Computed values

## 2H-TaS2 (space group P63/mmc)
MS-PBEl results
remark: doubtful: it includes the strain energy of another functional's geometry
energy relative to the P42/mnm structure: -201.5 meV/atom